Crystal, Symmetry, Theory, Mixing enthalpy with respect to Fm-3m Na2LiRhH6 and Fm-3m K2LiRhH6 [meV/atom]
KNaLiRhH6, F-43m, mBEEF, 22.07